{"formula": "Ba3SrNb2O9", "sg": "P-3m1", "case": "Mg substituting for Nb, 1 in 4", "xc": "PBE0", "remark": "doubtful", "theoretical largest spacing between adjacent energy levels near the Fermi level [eV]": 2.292, "theoretical ε(lowest unoccupied) − ε(highest occupied) [eV]": 2.292}
{"formula": "LiMnBO3", "sg": "P-6", "case": "neutral F interstitial, 36-atom cell", "xc": "HSE06", "remark": "not the ground state", "theoretical largest spacing between adjacent energy levels near the Fermi level [eV]": 2.185, "theoretical ε(lowest unoccupied) − ε(highest occupied) [eV]": 2.185, "total spin magnetic moment of the cell [μB]": 29, "max. atomic spin moment ms [μB]": 4.346}
{"formula": "AlBAs2", "sg": "P1", "case": "neutral hydrogen interstitial, cell size N_atoms = 24", "xc": "HSE06", "theoretical largest spacing between adjacent energy levels near the Fermi level [eV]": 1.089, "theoretical ε(lowest unoccupied) − ε(highest occupied) [eV]": 0.000}
{"formula": "Sc3InAl2N6", "sg": "Pm", "case": "Ga substituting for Al (site 2 of 2), 1 in 8", "xc": "evGW@r2SCAN", "theoretical largest spacing between adjacent energy levels near the Fermi level [eV]": 2.569, "theoretical ε(lowest unoccupied) − ε(highest occupied) [eV]": 2.569}
{"formula": "Y2ZnO4", "sg": "C2/m", "xc": "HLE16", "theoretical largest spacing between adjacent energy levels near the Fermi level [eV]": 4.676, "theoretical ε(lowest unoccupied) − ε(highest occupied) [eV]": 4.676}
{"formula": "Mg2AlBiO6", "sg": "R3", "case": "tin on the aluminum site, on 1 of 4 sublattice sites", "xc": "HSE06", "theoretical largest spacing between adjacent energy levels near the Fermi level [eV]": 2.501, "theoretical ε(lowest unoccupied) − ε(highest occupied) [eV]": 0.000}
{"formula": "chalcopyrite MgGeP2", "case": "tantalum on the magnesium site, doped with 10% tantalum", "xc": "r2SCAN", "theoretical largest spacing between adjacent energy levels near the Fermi level [eV]": 0.617, "theoretical ε(lowest unoccupied) − ε(highest occupied) [eV]": 0.000, "observed": "undoped MgGeP2 (sphalerite, F-43m): band gap = 2.0 eV"}
{"formula": "BaCuPS4", "sg": "I-4", "case": "neutral copper vacancy, cell size N_atoms = 28", "xc": "HSE06", "theoretical largest spacing between adjacent energy levels near the Fermi level [eV]": 3.206, "theoretical ε(lowest unoccupied) − ε(highest occupied) [eV]": 0.000}
{"formula": "CdGeP2 chalcopyrite", "case": "silver on the germanium site, on 1 of 8 sublattice sites", "xc": "HSE06", "theoretical largest spacing between adjacent energy levels near the Fermi level [eV]": 1.165, "theoretical ε(lowest unoccupied) − ε(highest occupied) [eV]": 0.000, "observed": "undoped CdGeP2 (I-42d): band gap = 1.8 eV"}
{"formula": "BeZnTe2", "sg": "P-4m2", "case": "neutral argon interstitial, cell size N_atoms = 32", "xc": "revPBE0", "theoretical largest spacing between adjacent energy levels near the Fermi level [eV]": 2.973, "theoretical ε(lowest unoccupied) − ε(highest occupied) [eV]": 2.973}
{"formula": "Cd2Hg2Se3Te", "sg": "P3m1", "case": "neutral hydrogen interstitial, cell size N_atoms = 32", "xc": "HSE06", "theoretical largest spacing between adjacent energy levels near the Fermi level [eV]": 0.217, "theoretical ε(lowest unoccupied) − ε(highest occupied) [eV]": 0.000}
{"formula": "Mg3CdSn2O8", "sg": "Imm2", "xc": "LDA", "theoretical largest spacing between adjacent energy levels near the Fermi level [eV]": 1.931, "theoretical ε(lowest unoccupied) − ε(highest occupied) [eV]": 1.931}